Calculated properties

We ran r2SCAN+rVV10 on HfZr4S10 (space group C2/m) (remark: doubtful) and found that its CBM effective mass is 0.67 m_0.